Relaxed structures from a DFT study of Ti on Mg's site next to interstitial H in MgO (Fm-3m)

They can include metastable forms, forms that only their symmetry keeps from distorting, and reference structures, such as a clean host or a free molecule. Many lattices were held, and may come from another functional. Learned potentials proposed many of the starting structures, and made any amorphous part.

A supercell with the defect (1 H, 79 Mg, 80 O and 1 Ti atoms, charge -1, net moment 2 μB), relaxed in HSE06:
161
Lattice="4.2038 8.4076 -8.4076 8.4076 8.4076 4.2038 8.4076 -8.4076 4.2038" pbc="T T T"
Mg 4.19 6.292 -6.291
O 6.304 6.301 -6.303
Mg 6.293 8.43 -6.326
Mg 8.427 10.527 -6.287
O 8.399 2.105 -4.21
Mg 10.474 2.12 -4.224
Mg 4.201 4.198 -4.192
O 6.305 4.203 -4.202
Mg 8.398 4.217 -4.207
O 10.465 4.245 -4.209
O 4.2 6.274 -4.17
Mg 6.297 6.312 -4.207
O 8.396 6.317 -4.203
Mg 10.497 6.313 -4.206
O 12.603 6.316 -4.204
O 6.303 8.407 -4.196
Mg 8.4 8.416 -4.206
O 10.51 8.408 -4.199
Mg 12.607 8.407 -4.202
O 8.45 10.513 -4.16
Mg 10.515 10.512 -4.194
O 12.614 10.509 -4.2
O 10.519 12.614 -4.2
H 13.67 1.058 -3.16
O 2.103 2.099 -2.153
O 8.405 0.002 -2.103
Mg 10.496 -0.014 -2.089
Mg 4.2 2.091 -2.093
O 6.315 2.104 -2.106
Mg 8.409 2.104 -2.102
O 10.501 2.101 -2.103
Mg 12.632 2.089 -2.125
O 4.203 4.194 -2.09
Mg 6.303 4.202 -2.098
O 8.403 4.206 -2.102
Mg 10.512 4.198 -2.113
O 12.61 4.208 -2.103
Mg 14.731 4.223 -2.085
O 6.305 6.304 -2.099
Mg 8.405 6.306 -2.104
O 10.508 6.307 -2.103
Mg 12.613 6.302 -2.104
O 14.717 6.317 -2.098
Mg 6.305 8.404 -2.103
O 8.408 8.405 -2.098
Mg 10.51 8.405 -2.101
O 12.615 8.408 -2.104
Mg 14.717 8.407 -2.103
Mg 8.416 10.509 -2.094
O 10.521 10.508 -2.092
Mg 12.615 10.511 -2.099
O 14.713 10.51 -2.106
Mg 10.507 12.61 -2.098
O 12.613 12.607 -2.099
Mg 14.712 12.615 -2.101
O 12.484 -0.127 -1.974
O 14.861 2.25 -1.911
O 2.249 -0.191 -0.149
Mg 6.31 -2.107 -0.001
O 8.403 -2.097 -0.002
Mg 10.507 -2.105 0.005
Mg 0.023 0.022 0.011
Mg 4.223 -0.017 -0.017
O 6.315 -0.003 0
Mg 8.404 0 0.005
O 10.477 -0.002 0.031
Mg 12.596 -0.015 0.015
O 4.258 2.1 0.004
Mg 6.312 2.104 0.002
O 8.405 2.104 0.001
Mg 10.512 2.095 -0.01
O 12.607 2.101 0.004
Mg 14.73 2.119 0.035
Mg 4.199 4.196 0.012
O 6.314 4.209 0
Mg 8.409 4.205 -0.003
O 10.508 4.193 -0.013
Mg 12.619 4.198 -0.008
O 14.72 4.244 0.04
Mg 16.821 4.207 0.004
Mg 6.308 6.306 0.001
O 8.408 6.304 -0.005
Mg 10.513 6.294 -0.01
O 12.616 6.305 -0.009
Mg 14.718 6.311 0.006
O 16.821 6.313 0.001
Mg 18.925 6.313 0.005
Mg 8.409 8.406 0.001
O 10.514 8.4 -0.011
Mg 12.62 8.406 -0.006
O 14.724 8.41 -0.009
Mg 16.821 8.408 -0.003
O 18.913 8.407 -0.003
Mg 10.513 10.508 -0.002
O 12.621 10.51 -0.005
Mg 14.715 10.511 0.001
O 10.51 12.609 0
Ti 2.033 2.032 0.071
Mg 6.3 -4.2 2.099
O 8.402 -4.169 2.068
Mg 10.5 -4.212 2.111
Mg 4.197 -2.096 2.094
O 6.302 -2.095 2.101
Mg 8.404 -2.097 2.098
O 10.506 -2.098 2.106
Mg 12.608 -2.112 2.109
O 4.208 0 2.104
Mg 6.301 0.002 2.104
O 8.4 0.003 2.11
Mg 10.502 -0.002 2.104
O 12.608 -0.002 2.106
O 6.317 2.105 2.111
Mg 8.407 2.103 2.102
O 10.504 2.101 2.101
Mg 12.607 2.1 2.095
O 14.713 2.1 2.108
O 4.242 4.24 2.107
Mg 6.314 4.214 2.104
O 8.408 4.201 2.1
Mg 10.511 4.196 2.087
O 12.612 4.195 2.097
Mg 14.715 4.212 2.106
O 16.816 4.201 2.109
O 6.317 6.315 2.1
Mg 8.417 6.311 2.104
O 10.514 6.262 2.058
Mg 12.615 6.302 2.097
O 14.721 6.312 2.104
Mg 16.815 6.302 2.102
O 18.889 6.277 2.106
O 8.409 8.407 2.094
Mg 10.527 8.389 2.081
O 12.649 8.404 2.065
Mg 14.72 8.409 2.097
O 8.217 -6.159 4.056
Mg 8.39 -4.185 4.187
O 10.509 -4.152 4.207
Mg 10.509 -2.098 4.205
O 12.617 -2.095 4.203
O 10.507 0.002 4.204
Mg 12.613 -0.001 4.201
O 14.713 -0.002 4.198
Mg 10.507 2.102 4.2
O 12.601 2.099 4.191
Mg 14.707 2.101 4.196
O 16.812 2.1 4.195
Mg 8.407 4.208 4.204
O 10.509 4.194 4.199
Mg 12.618 4.198 4.198
O 14.717 4.199 4.197
Mg 16.816 4.208 4.201
O 8.408 6.3 4.202
Mg 10.527 6.271 4.184
O 12.65 6.264 4.198
Mg 12.623 -2.095 6.306
O 12.611 0.001 6.3
Mg 14.72 0.008 6.307
Mg 12.604 2.104 6.294
O 14.67 2.105 6.262
Mg 16.799 2.118 6.286
O 12.601 4.205 6.301
